Simulation summary

Os (space group P6_3/mmc, hexagonal), Mn diffusion by exchange with a vacancy, on Os's site, paired with a vacancy of Os by optB86b-vdW on r2SCAN geometries -> Mn magnetic moment at the saddle point 1.23 μB
Cu (space group Fm-3m, cubic), Mn_Cu–Ru_Cu defect pair, 108-site supercell, 2.50 Å apart, on lattice sites 2.53 Å apart, sharing 4 host neighbours by DFT-r2SCAN -> atomic magnetic moment of manganese 3.80 μB, atomic magnetic moment of ruthenium 0.02 μB